We ran PBEsol on HSE06 geometries on a $\mathrm{C_{N}}$-$\mathrm{S_{N}}$ pair in cubic boron nitride (charge +1, spin 1/2, about Cs symmetry, nucleus: B with 2 N at 1.52 Å, 1 C at 1.57 Å and 1 S at 1.81 Å, 1.57 Å from the atom with the most spin) and found that its isotropic ¹¹B hyperfine coupling constant is 13.0 MHz, its dipolar hyperfine coupling T of ¹¹B (A∥ = a$_{iso}$ + 2T) is 4.11 MHz, its nuclear quadrupole coupling constant of ¹¹B is 1.78 MHz and its Voronoi spin population of the atom is 0.037 electrons. When a $\mathrm{B_{Si}}$-$\mathrm{F_{i}}$ pair in 4H-carborundum in No. 186 (4H polytype, charge -1, spin 1/2, on the quasi-cubic site of Si, about C1 symmetry, nucleus: B with 1 F at 1.39 Å and 3 C at 1.71 to 1.72 Å, part of the defect, 3.22 Å from the atom with the most spin) is calculated with PBEsol on HSE06 geometries (remark: this charge is never the stable one), the isotropic ¹¹B hyperfine coupling constant is 1.81 MHz, the dipolar hyperfine coupling T of ¹¹B (A∥ = a$_{iso}$ + 2T) is 2.62 MHz, the nuclear quadrupole coupling constant of ¹¹B is 1.31 MHz and the Voronoi spin population of the atom is 0.015 electrons.